HSE06 hybrid DFT predicts that Ir_{Si} in 4H-silicon carbide (minimum-energy configuration at every charge state) (remark: not checked against measurements) has a change in formation energy at a hydrostatic volume change of -1.5% (charge -1, Fermi level at the valence band top) of 150 meV, a change in formation energy at a hydrostatic volume change of +1.5% (charge -1, Fermi level at the valence band top) of -145 meV, a change in formation energy at -2% biaxial strain in the (001) plane (charge -1, Fermi level at the valence band top) of 207 meV, a change in formation energy at +2% biaxial strain in the (001) plane (charge -1, Fermi level at the valence band top) of -399 meV, a change in formation energy at -1% strain under uniaxial stress along [100] in the most favourable orientation (charge -1, Fermi level at the valence band top) of -41 meV and a change in formation energy at +1% strain under uniaxial stress along [100] in the most favourable orientation (charge -1, Fermi level at the valence band top) of -135 meV.
HSE06 hybrid DFT gives interstitial Ti in monoclinic HfO2 in P21/c (in its lowest form at each charge) (remark: not checked against measurements) a change in formation energy at a hydrostatic volume change of -1.5% (charge +4, Fermi level at the valence band top) of 223 meV, a change in formation energy at a hydrostatic volume change of +1.5% (charge +4, Fermi level at the valence band top) of -297 meV, a change in formation energy at -2% biaxial strain in the (001) plane (charge +4, Fermi level at the valence band top) of 205 meV, a change in formation energy at +2% biaxial strain in the (001) plane (charge +4, Fermi level at the valence band top) of -459 meV, a change in formation energy at -1% strain under uniaxial stress along [100] (charge +4, Fermi level at the valence band top) of -15 meV and a change in formation energy at +1% strain under uniaxial stress along [100] (charge +4, Fermi level at the valence band top) of -8 meV.
DFT (PBEsol) gives Al_{Rh} in rhodium (Rh) (remark: this method missed its lab check) a change in formation energy at a hydrostatic volume change of -1.5% of -2 meV, a change in formation energy at a hydrostatic volume change of +1.5% of -2 meV, a change in formation energy at -2% biaxial strain in the (111) plane of -24 meV, a change in formation energy at +2% biaxial strain in the (111) plane of -22 meV, a change in formation energy at -1% strain under uniaxial stress along [100] of -3 meV and a change in formation energy at +1% strain under uniaxial stress along [100] of -3 meV.
HSE06 hybrid DFT predicts that P_{O} in α-quartz silica in P3221, trigonal (minimum-energy configuration at every charge state) (remark: not checked against measurements) has a change in formation energy at a hydrostatic volume change of -1.5% (charge -1, Fermi level at the valence band top) of 88 meV, a change in formation energy at a hydrostatic volume change of +1.5% (charge -1, Fermi level at the valence band top) of -86 meV, a change in formation energy at -2% biaxial strain in the (001) plane (charge -1, Fermi level at the valence band top) of 243 meV, a change in formation energy at +2% biaxial strain in the (001) plane (charge -1, Fermi level at the valence band top) of -245 meV, a change in formation energy at -1% strain under uniaxial stress along [100] in the most favourable orientation (charge -1, Fermi level at the valence band top) of 44 meV and a change in formation energy at +1% strain under uniaxial stress along [100] in the most favourable orientation (charge -1, Fermi level at the valence band top) of -92 meV.
HSE06 hybrid DFT predicts that a N_{i}-O_{N} pair in gallium nitride (GaN) (minimum-energy configuration at every charge state) (remark: not checked against measurements) has a change in formation energy at a hydrostatic volume change of -1.5% (charge 0) of 197 meV, a change in formation energy at a hydrostatic volume change of +1.5% (charge 0) of -190 meV, a change in formation energy at -2% biaxial strain in the (001) plane (charge 0) of 149 meV, a change in formation energy at +2% biaxial strain in the (001) plane (charge 0) of -415 meV, a change in formation energy at -1% strain under uniaxial stress along [100] in the most favourable orientation (charge 0) of -2 meV and a change in formation energy at +1% strain under uniaxial stress along [100] in the most favourable orientation (charge 0) of -67 meV.
HSE06 hybrid DFT predicts that a V_{N}-Mg_{Si} pair in β-silicon nitride in P63/m, hexagonal (minimum-energy configuration at every charge state) (remark: not checked against measurements) has a change in formation energy at a hydrostatic volume change of -1.5% (charge -1, Fermi level at the valence band top) of 67 meV, a change in formation energy at a hydrostatic volume change of +1.5% (charge -1, Fermi level at the valence band top) of -87 meV, a change in formation energy at -2% biaxial strain in the (001) plane (charge -1, Fermi level at the valence band top) of -110 meV, a change in formation energy at +2% biaxial strain in the (001) plane (charge -1, Fermi level at the valence band top) of -105 meV, a change in formation energy at -1% strain under uniaxial stress along [100] in the most favourable orientation (charge -1, Fermi level at the valence band top) of -46 meV and a change in formation energy at +1% strain under uniaxial stress along [100] in the most favourable orientation (charge -1, Fermi level at the valence band top) of -68 meV.
HSE06 hybrid DFT predicts that Cl on O's site in bixbyite In2O3 in Ia-3 (in its lowest form at each charge) (remark: not checked against measurements) has a change in formation energy at a hydrostatic volume change of -1.5% (charge +1, Fermi level at the valence band top) of 196 meV, a change in formation energy at a hydrostatic volume change of +1.5% (charge +1, Fermi level at the valence band top) of -192 meV, a change in formation energy at -2% biaxial strain in the (001) plane in the most favourable orientation (charge +1, Fermi level at the valence band top) of 230 meV, a change in formation energy at +2% biaxial strain in the (001) plane in the most favourable orientation (charge +1, Fermi level at the valence band top) of -287 meV, a change in formation energy at -1% strain under uniaxial stress along [110] in the most favourable orientation (charge +1, Fermi level at the valence band top) of -2 meV and a change in formation energy at +1% strain under uniaxial stress along [110] in the most favourable orientation (charge +1, Fermi level at the valence band top) of -100 meV.
HSE06 hybrid DFT predicts that Zr on Sc's site in cubic Sc2O3 in Ia-3 (in its lowest form at each charge) (remark: not checked against measurements) has a change in formation energy at a hydrostatic volume change of -1.5% (charge -1, Fermi level at the valence band top) of 108 meV, a change in formation energy at a hydrostatic volume change of +1.5% (charge -1, Fermi level at the valence band top) of -108 meV, a change in formation energy at -2% biaxial strain in the (001) plane in the most favourable orientation (charge -1, Fermi level at the valence band top) of 91 meV, a change in formation energy at +2% biaxial strain in the (001) plane in the most favourable orientation (charge -1, Fermi level at the valence band top) of -253 meV, a change in formation energy at -1% strain under uniaxial stress along [110] in the most favourable orientation (charge -1, Fermi level at the valence band top) of -8 meV and a change in formation energy at +1% strain under uniaxial stress along [110] in the most favourable orientation (charge -1, Fermi level at the valence band top) of -74 meV.
HSE06 hybrid DFT gives Be_{C} in carbon (C) in Fd-3m, cubic (minimum-energy configuration at every charge state) a change in formation energy at a hydrostatic volume change of -1.5% (charge -2, Fermi level at the valence band top) of 178 meV, a change in formation energy at a hydrostatic volume change of +1.5% (charge -2, Fermi level at the valence band top) of -179 meV, a change in formation energy at -2% biaxial strain in the (001) plane in the most favourable orientation (charge -2, Fermi level at the valence band top) of 117 meV, a change in formation energy at +2% biaxial strain in the (001) plane in the most favourable orientation (charge -2, Fermi level at the valence band top) of -936 meV, a change in formation energy at -1% strain under uniaxial stress along [110] in the most favourable orientation (charge -2, Fermi level at the valence band top) of -3 meV and a change in formation energy at +1% strain under uniaxial stress along [110] in the most favourable orientation (charge -2, Fermi level at the valence band top) of -230 meV.
HSE06 hybrid DFT predicts that Ti_{Ga} in gallium phosphide (GaP) (minimum-energy configuration at every charge state) (remark: not checked against measurements) has a change in formation energy at a hydrostatic volume change of -1.5% (charge -1, Fermi level at the valence band top) of 59 meV, a change in formation energy at a hydrostatic volume change of +1.5% (charge -1, Fermi level at the valence band top) of -58 meV, a change in formation energy at -2% biaxial strain in the (001) plane in the most favourable orientation (charge -1, Fermi level at the valence band top) of -8 meV, a change in formation energy at +2% biaxial strain in the (001) plane in the most favourable orientation (charge -1, Fermi level at the valence band top) of -239 meV, a change in formation energy at -1% strain under uniaxial stress along [110] in the most favourable orientation (charge -1, Fermi level at the valence band top) of -41 meV and a change in formation energy at +1% strain under uniaxial stress along [110] in the most favourable orientation (charge -1, Fermi level at the valence band top) of -58 meV.
HSE06 hybrid DFT gives Co_{Al} in alpha-alumina in R-3c, rhombohedral (minimum-energy configuration at every charge state) (remark: not checked against measurements) a change in formation energy at a hydrostatic volume change of -1.5% (charge 0) of -2 meV, a change in formation energy at a hydrostatic volume change of +1.5% (charge 0) of 2 meV, a change in formation energy at -2% biaxial strain in the (001) plane (charge 0) of -11 meV, a change in formation energy at +2% biaxial strain in the (001) plane (charge 0) of -6 meV, a change in formation energy at -1% strain under uniaxial stress along [100] (charge 0) of 0 meV and a change in formation energy at +1% strain under uniaxial stress along [100] (charge 0) of 0 meV.
HSE06 hybrid DFT predicts that N on O's site next to interstitial H in beta-Ga2O3 in C2/m (in its lowest form at each charge) (remark: the pair may not be bound; not checked against measurements) has a change in formation energy at a hydrostatic volume change of -1.5% (charge +2, Fermi level at the valence band top) of 100 meV, a change in formation energy at a hydrostatic volume change of +1.5% (charge +2, Fermi level at the valence band top) of -98 meV, a change in formation energy at +2% biaxial strain in the (001) plane (charge +2, Fermi level at the valence band top) of -269 meV, a change in formation energy at -1% strain under uniaxial stress along [100] (charge +2, Fermi level at the valence band top) of 116 meV and a change in formation energy at +1% strain under uniaxial stress along [100] (charge +2, Fermi level at the valence band top) of -107 meV.
DFT (PBEsol) predicts that In on Ti's site in C54 TiSi2 in Fddd (remark: not checked against measurements) has a change in formation energy at a hydrostatic volume change of -1.5% of 136 meV, a change in formation energy at a hydrostatic volume change of +1.5% of -137 meV, a change in formation energy at -2% biaxial strain in the (001) plane of 176 meV, a change in formation energy at +2% biaxial strain in the (001) plane of -270 meV, a change in formation energy at -1% strain under uniaxial stress along [100] of 18 meV and a change in formation energy at +1% strain under uniaxial stress along [100] of -26 meV.
HSE06 hybrid DFT gives Ir_{Al} in aluminum nitride (AlN) (minimum-energy configuration at every charge state) (remark: not checked against measurements) a change in formation energy at a hydrostatic volume change of -1.5% (charge 0) of 106 meV, a change in formation energy at a hydrostatic volume change of +1.5% (charge 0) of -104 meV, a change in formation energy at -2% biaxial strain in the (001) plane (charge 0) of 423 meV, a change in formation energy at +2% biaxial strain in the (001) plane (charge 0) of -447 meV, a change in formation energy at -1% strain under uniaxial stress along [100] in the most favourable orientation (charge 0) of 75 meV and a change in formation energy at +1% strain under uniaxial stress along [100] in the most favourable orientation (charge 0) of -83 meV.
HSE06 hybrid DFT predicts that Al on La's site next to interstitial O in hexagonal La2O3 in P-3m1 (in its lowest form at each charge) (remark: the supercell may bias an open shell's anisotropy; not checked against measurements) has a change in formation energy at a hydrostatic volume change of -1.5% (charge +1, Fermi level at the valence band top) of 29 meV, a change in formation energy at a hydrostatic volume change of +1.5% (charge +1, Fermi level at the valence band top) of -53 meV, a change in formation energy at -2% biaxial strain in the (001) plane (charge +1, Fermi level at the valence band top) of -392 meV, a change in formation energy at -1% strain under uniaxial stress along [100] in the most favourable orientation (charge +1, Fermi level at the valence band top) of -42 meV and a change in formation energy at +1% strain under uniaxial stress along [100] in the most favourable orientation (charge +1, Fermi level at the valence band top) of -38 meV.
RPBE gives In_{Co} in hcp cobalt in P63/mmc, hexagonal (remark: this method missed its lab check) a change in formation energy at a hydrostatic volume change of -1.5% of 171 meV, a change in formation energy at a hydrostatic volume change of +1.5% of -166 meV, a change in formation energy at -2% biaxial strain in the (001) plane of 316 meV, a change in formation energy at +2% biaxial strain in the (001) plane of -311 meV, a change in formation energy at -1% strain under uniaxial stress along [100] of 43 meV and a change in formation energy at +1% strain under uniaxial stress along [100] of -44 meV.